At the LAK on r2SCAN geometries level, an O atom (bonded to 2 In and 1 Ga; 2.42 Å from the defect) at interstitial H (charge +1; as a hydroxyl; nearest metals In at 2.5 Å, In at 2.7 Å, In at 2.7 Å, Zn at 2.7 Å and Ga at 2.7 Å) in a-InGaZnO₄ (cooling rate 3 K/ps) (remark: such values missed their lab check; a learned potential made the glass) shows an oxygen-17 quadrupolar coupling C_Q of 4.72 MHz.